With DFT-PBE, we obtain for tetragonal NbSF2 [No. 123] a mean density of states in a window of roughly ±0.2 eV centred on E_F of 0.465 states/eV per atom and a mean carrier speed at the Fermi energy of 4.958 10⁵ m/s.
Calculations on BePb3S3Se [R3m] with DFT-HSE06 yield a calculated electronic band gap of 0.91 eV.